At the DFT (PBE) level, lead titanium tin oxide (Pb2TiSnO6) (#25) (-0.5% [100] uniaxial strain) shows a lattice parameter a of 4.003 Å, a unit cell dimension b of 7.962 Å, a cell parameter along the c axis of 4.366 Å, a crystal density of 8.078 g/cm³, an avg. NN distance r_NN of 2.058 Å and a smallest first-neighbour distance of lead of 2.517 Å.
At the r2SCAN meta-GGA level, Ti2Ag intermetallic (#139) (remark: without LO-TO splitting) shows an ω_max(Γ) of 295 cm⁻¹.
At the DFT (PBEsol) level, wurtzite AlAs (+3% shear deformation between [0001] and [11-20]) shows a total (electronic + ionic) dielectric constant of 11.6. As measured, unstrained AlAs (zincblende, F-43m) has a static permittivity of 10.06.
According to DFT (PBEsol), cobalt palladium nickel germanide (CoPdNi2Ge4) (#6) has an atomic volume of 13.7 Å^3/atom.
According to DFT-LDA, manganese silicide (MnSi) (#194) (B4-type starting model) (remark: doubtful) has a formation energy of 0.37 eV/atom. As measured, MnSi (P213) has a formation enthalpy of -58.62 kJ/mol.
According to DFT (PBE), Cr3Si-type V3As (+0.5% biaxial strain parallel to (110)) has a calculated energy band gap of 0.00 eV. Experimentally, unstrained V3As (A15, Pm-3n) has a band gap of 0 eV (a metal, no gap).
At the WC level, ZrMoCo6 (Pmm2) shows a DOS within ~0.2 eV of E_F of 1.177 states/eV per atom, a spin polarisation in the vicinity of the Fermi level of -38.55 % and a maximum spin magnetic moment on a single atom of 0.737 Bohr magnetons.
At the r2SCAN meta-GGA level, PtNi3GeSi3 (#6) shows a smallest first-neighbour distance of nickel of 2.237 Å and a maximum first-shell bond length around nickel of 2.856 Å.
At the r2SCAN meta-GGA level, CaSnPb2 (P4/mmm) shows an atomic volume of 28.8 Å^3/atom.
According to DFT-LDA, La2NiSiO6 (#123) (remark: doubtful: it includes the strain energy of another functional's geometry) has a formation energy of -2.96 eV/atom.
At the SCAN level, RuNiAl4 intermetallic (#166) (lattice parameters set to RuNiSi4 values) shows a DOS within ~0.2 eV of E_F of 0.490 states/eV per atom.
At the DFT (PBE) level, tantalum niobium sulfide (TaNbS5) (#107) shows an atomic volume of 34.5 Å^3/atom.